orthorhombic SnGe₂Se₂Te (space group Cmc2₁) | PET-MAD-S 1.6 (machine-learned potential) | cell volume per atom: 28.4 Å³ per atom
VNbO4 (space group P-421m), (100) surface, 4.7 Å film | r²SCAN | total magnetic moment per atom: 0.33 μB/atom